According to DFT-HSE06, NbFe2Co8 in C2/m (+5.4% shear strain between [010] and [100]) has an average DOS within approximately ±0.4 eV of the Fermi level of 0.372 states/eV per atom, a DOS spin polarization near EF of -33.34 % and a largest on-site spin moment of 3.179 Bohr magnetons.

According to BEEF-vdW, monoclinic Cd3Se2Te in #10 has an average DOS within approximately ±0.4 eV of the Fermi level of 0.313 states/eV per atom.

At the v2-sregTM level, monoclinic Y3Sc3AsSe5 in #8 shows an average DOS within approximately ±0.4 eV of the Fermi level of 0.502 states/eV per atom.

According to DFT (LDA), cubic Ni2AgPb in #225 has an average DOS within approximately ±0.4 eV of the Fermi level of 0.632 states/eV per atom.

According to DFT-HSE06, orthorhombic Cu5Al7 in #38 has an average DOS within approximately ±0.4 eV of the Fermi level of 0.270 states/eV per atom.

According to WC, tetragonal Hf4MoGa in #124 has an average DOS within approximately ±0.4 eV of the Fermi level of 0.969 states/eV per atom.

At the rev-vdW-DF2 level, trigonal Sn2As2Te5 in #156 (P3m1 order with 36% unlike pairs) shows an average DOS within approximately ±0.4 eV of the Fermi level of 0.208 states/eV per atom and an energy relative to the P-3m1 ordering with 29% unlike pairs of 3.714 meV atom⁻¹.

According to vdW-DF-C09, orthorhombic V4CoNi3Si4 in #25 has an average DOS within approximately ±0.4 eV of the Fermi level of 0.655 states/eV per atom.